Calculated properties

Tl₂ThSe₃ (P2₁/m), (100) slab | r²SCAN+rVV10 | specific surface energy: 0.2 J m⁻²
NiCuAl (Cmcm) | DFT-r2SCAN | average energy of a set of vacancies: 1.30 eV